Calculated properties

- amorphous oxide with a metal composition of In:Ga:Zn = 2:1:2, O atom (bonded to 2 In and 1 Ga; 3.22 Å from the defect) at an O vacancy (charge 0; the missing O was bonded to 1 In and 3 Zn; nearest metals Zn at 1.5 Å, Zn at 1.6 Å, In at 2.0 Å, Zn at 3.1 Å and Ga at 3.6 Å): HSE06 on r2SCAN geometries (remark: such values missed their lab check; a learned potential made the glass) ¹⁷O C_Q 4.41 MHz
- amorphous oxide with a metal composition of In:Ga:Zn = 1:1:4, O atom (bonded to 1 In, 1 Ga and 1 Zn; to 2 In, 1 Ga and 1 Zn without the defect; 2.28 Å from the defect) at an O vacancy (charge +2; the missing O was bonded to 1 In, 1 Ga and 2 Zn; nearest metals Zn at 1.7 Å, Zn at 2.1 Å, Ga at 2.3 Å, In at 2.7 Å and Zn at 3.1 Å): HSE06 on r2SCAN geometries (remark: such values missed their lab check; a learned potential made the glass; the sign means little, as η is near 1) ¹⁷O C_Q 3.83 MHz